Computed values

Y6Cu4AgAu (I4/mmm) was studied in DFT-HSE06, where its theoretical bandgap energy equals 0.00 eV. When unstrained TaSi2 (P6222) is measured, the refractive index is 3.607. Within DFT-PBEsol, TaSi2 (Pnma) (lattice parameters set to MoSi2 values) is found to have an optical reflectivity at a wavelength of 589 nm of 38.37 %, a refractive index n (λ = 589 nm) of 3.516, an optical constant k at λ = 589 nm of 1.557, a refractive index n (λ = 193 nm) of 2.312 and an optical constant k at λ = 193 nm of 3.532. Within DFT-HSE06, MoAu5 (P2/m) is found to have a net magnetization of 0.00 μ_B/atom. gamma-Si3N4 (Fd-3m) (-1.6% uniaxial strain parallel to [110]) was studied in DFT-PBEsol, where its E(ε) − E(0) equals 4.370 meV per atom and its longitudinal stress in uniaxial tension (+) or compression (−) equals -10.46 GPa. BaMoBiO6 (P312) was studied in DFT-PBEsol, where its atomic volume equals 16.5 Å3/atom. Within DFT-HSE06, NbFe2Co8 (C2/m) (+5.4% shear, axes [010] and [100]) is found to have an electronic DOS in a window of about ±0.4 eV centered on the Fermi energy of 0.372 states/eV per atom, a spin polarisation of the electronic states near the Fermi level of -33.34 % and a max. atomic spin moment ms of 3.179 Bohr magnetons. Within EAM (force field), FeCo4Pt (P6/mmm) is found to have a bulk modulus of 209 GPa. Within DFT-r2SCAN, Hf3SnO2 (C2/m) is found to have an average nearest-neighbor distance at the 3-coordinate Sn site of 2.595 Å.